Calculations on CH₃C(CH₃)O* → CH₃CCH₃* + O* on C49 TiSi₂(021) (Si-terminated, a < c < b setting) with harmonic transition-state theory on optB88-vdW//rev-vdW-DF2 (remark: the same calculation in rev-vdW-DF2 missed its lab check on barriers; the surface itself rearranges) yield a log10 of the forward rate constant in s⁻¹ at 200 °C of 8.7, a log10 of the forward rate constant in s⁻¹ at 300 °C of 9.6 and a log10 of the forward rate constant in s⁻¹ at 400 °C of 10.2.

With r²SCAN-D4//ωB97X-D3(BJ), we obtain for the gas-phase reaction Hf(CH3O)(MeCp)2(CH3) + cyclo[NHSiH2NHSiH2] → Hf(NHSiH2NHSiH2OCH3)(MeCp)2(CH3) (second reactant: a molecular model of a silazane ring of two Si; surface modeled: silicon nitride) (remark: not checked against measurements; a structure keeps a stray imaginary mode) a TS enthalpy at 298 K relative to separated reactants (singlet pathway, step 1 of 2) of -4.9 kJ mol⁻¹.